Relaxed structures from a DFT study of the gas-phase protolysis WOCl2I2 + HI → WOClI3 + HCl

They can include metastable forms and fragments. Learned potentials proposed many of the starting structures.

A free molecule (2 Cl, 2 I, 1 O and 1 W atoms, singlet), relaxed in ωB97X-D3(BJ):
6
pbc="F F F"
W 0.002 -0.058 0.114
Cl 2.146 0.704 -0.066
Cl -2.164 -0.403 -0.515
I -0.684 2.434 0.573
I 0.652 -1.85 -1.691
O 0.047 -0.825 1.586

A free molecule (1 Cl, 3 I, 1 O and 1 W atoms, singlet), relaxed in ωB97X-D3(BJ):
6
pbc="F F F"
W -0.084 0.033 0.121
Cl 0.829 -1.305 1.729
I -1.215 -2.135 -0.835
I -0.26 1.003 -2.315
I 2.034 1.559 0.399
O -1.304 0.845 0.901
